beta-Ga2O3 in C2/m / derived from HSE06, and from the study of self-trapping (r2SCAN, with the carrier's self-interaction removed), with any spin-orbit correction / calculated bandgap with any SOC correction, minus the depth of the hole polaron level 2.34 eV
Cs2Ga(NH2)F4 in P21 / derived from HSE06, and from the study of self-trapping (r2SCAN, with the carrier's self-interaction removed), with any spin-orbit correction / calculated bandgap with any SOC correction, minus the depth of the hole polaron level 1.73 eV
KSnOF3 in Pnma / derived from HSE06, and from the study of self-trapping (r2SCAN, with the carrier's self-interaction removed), with any spin-orbit correction / calculated bandgap with any SOC correction, minus the depth of the hole polaron level 1.56 eV
Rb8HBr4F3 in R-3m / derived from HSE06, and from the study of self-trapping (r2SCAN+rVV10, with the carrier's self-interaction removed), with any spin-orbit correction / calculated bandgap with any SOC correction, minus the depth of the hole polaron level 3.15 eV
Mg2Cd2OF6 in Fd-3m / derived from HSE06, and from the study of self-trapping (r2SCAN+rVV10, with the carrier's self-interaction removed), with any spin-orbit correction / calculated bandgap with any SOC correction, minus the depth of the hole polaron level 2.50 eV
Nb4O9(O2) in P1 / derived from HSE06, and from the study of self-trapping (r2SCAN, with the carrier's self-interaction removed), with any spin-orbit correction / calculated bandgap with any SOC correction, minus the depth of the hole polaron level 1.06 eV
Mg3Cd(O2)F6 in R-3 / derived from HSE06, and from the study of self-trapping (r2SCAN+rVV10, with the carrier's self-interaction removed), with any spin-orbit correction / calculated bandgap with any SOC correction, minus the depth of the hole polaron level 0.71 eV
Mg7HfSn7GeF48 in R3 / derived from HSE06, and from the study of self-trapping (r2SCAN, with the carrier's self-interaction removed), with any spin-orbit correction / calculated bandgap with any SOC correction, minus the depth of the hole polaron level 1.61 eV
Na3Zn4InF12 in Pmc21 / derived from HSE06, and from the study of self-trapping (r2SCAN+rVV10, with the carrier's self-interaction removed), with any spin-orbit correction / calculated bandgap with any SOC correction, minus the depth of the hole polaron level 0.77 eV
NH4AgZn2F6 in Pmn21 / derived from HSE06, and from the study of self-trapping (r2SCAN, with the carrier's self-interaction removed), with any spin-orbit correction / calculated bandgap with any SOC correction, minus the depth of the hole polaron level 0.72 eV
Sm2SiO4(SeO4) in P-1 / derived from HSE06, and from the study of self-trapping (r2SCAN+rVV10, with the carrier's self-interaction removed), with any spin-orbit correction (remark: 4f levels left out) / calculated bandgap with any SOC correction, minus the depth of the hole polaron level 2.51 eV
Dy15AsO24 in P1 / derived from HSE06, and from the study of self-trapping (r2SCAN, with the carrier's self-interaction removed), with any spin-orbit correction (remark: 4f levels left out) / calculated bandgap with any SOC correction, minus the depth of the hole polaron level 2.21 eV